DFT results

InSn$_{2}$, (001)-oriented slab, thickness: approx. 7 Å
functional: DFT (r2SCAN)
remark: doubtful
density of states within about 0.2 eV of the Fermi level: 0.649 states/eV per atom